Computed values

Within DFT-r2SCAN, ZrTiPbO2 [Cmcm] (remark: doubtful) is found to have a lowest Γ-point phonon frequency excluding acoustic modes (imaginary reported as negative) of 77.33 1/cm.
Within DFT-PBEsol, Sn₂Ge₇Si₃ [P3m1, #156] (+4.5% shear, axes [1-100] and [11-20]) is found to have a lowest Γ-point phonon frequency excluding acoustic modes (imaginary reported as negative) of 33.89 1/cm.
Within DFT-PBEsol, Cs2BaCl4 [I4/mmm] is found to have a lowest Γ-point phonon frequency excluding acoustic modes (imaginary reported as negative) of -42.53 1/cm, a mean electronic dielectric constant ε∞ of 2.460, a n∞ (orientational average) of 1.568 and a refractive index difference ne − no of 0.030.
Ga2Al4P3Bi3 [P-4m2] was studied in DFT-PBEsol, where its lowest Γ-point phonon frequency excluding acoustic modes (imaginary reported as negative) equals 32.05 1/cm, its Tr(κL)/3 at room temperature equals 10.69 W/m-K, its κL perpendicular to c at room temperature equals 12.78 W/m-K, its c-axis lattice thermal conductivity at room temperature equals 6.509 W/m-K and its average lattice thermal conductivity of the isotopically pure crystal at room temperature equals 10.73 W/m-K.
Cs₂K₂OAt₂ [I4/mmm, #139] (lattice parameters set to Cs₂Rb₂OAt₂ values) was studied in PET-MAD-S 1.6+D3(BJ) (machine-learned potential), where its lowest Γ-point phonon frequency excluding acoustic modes (imaginary reported as negative) equals 28.74 1/cm.
Within r²SCAN+D3(BJ), SeO₂ [Pmc2₁, #26] is found to have a lowest Γ-point phonon frequency excluding acoustic modes (imaginary reported as negative) of 45.87 1/cm.
Within DFT-PBEsol, AgCNS [R3m, #160] (+1% uniaxial strain parallel to [1-100]) is found to have a lowest Γ-point phonon frequency excluding acoustic modes (imaginary reported as negative) of 66.65 1/cm, a mean electronic dielectric constant ε∞ of 3.798 and a n∞ (orientational average) of 1.949.
Within PET-MAD-S 1.6 (machine-learned potential), ordered Cs₀.₅Rb₀.₅SrAs [P4mm, #99] is found to have a lowest Γ-point phonon frequency excluding acoustic modes (imaginary reported as negative) of 29.78 1/cm.
Within PET-OMat-S (machine-learned potential), CrCo₂Al [Fm-3m, #225] ((001)-plane biaxial strain: +2%) is found to have a lowest Γ-point phonon frequency excluding acoustic modes (imaginary reported as negative) of 212.7 1/cm.
Within DFT-r2SCAN, CuSiO₃ [R-3, #148] is found to have a lowest Γ-point phonon frequency excluding acoustic modes (imaginary reported as negative) of -736.2 1/cm.
Zr₂PbGeS₆Se₂ [Cm, #8] (ε_biax = +1% in the (100) plane, all other strains zero) was studied in r²SCAN+D3(BJ), where its lowest Γ-point phonon frequency excluding acoustic modes (imaginary reported as negative) equals 29.82 1/cm.
Within DFT-PBEsol, MoAs [P-6m2, #187] (lattice parameters set to MoP values) is found to have a lowest Γ-point phonon frequency excluding acoustic modes (imaginary reported as negative) of 342.0 1/cm.